NdPO4 (P6222), at 300 K by DFT-r2SCAN → 50% quantile of the κ_L-weighted phonon frequency distribution for a 100 nm grain size 67 1/cm, 90% quantile of the κ_L-weighted phonon frequency distribution for a 100 nm grain size 208 1/cm